* rhombohedral Pd6AuSn12 (R-3, No. 148), neutral Au self-interstitial (Au_i), 38-atom supercell, referenced to the pure elements: r2SCAN defect formation energy -1.4 eV
* (101) tetragonal BaAlGeF surface (P4/nmm, No. 129), 7.7 Å thick film: HSE06 electron affinity (EA) 2.0 eV
* (110) tetragonal Ir2AuZn3 surface (P4/mmm, No. 123), 8.7 Å thick film: optPBE-vdW (remark: doubtful: it includes the strain energy of another functional's geometry) γ_surf 1.4 J m-2
* (010) monoclinic Co2Pt4CuAl surface (Cm, No. 8), 5.4 Å thick film: r2SCAN electron work function 4.8 eV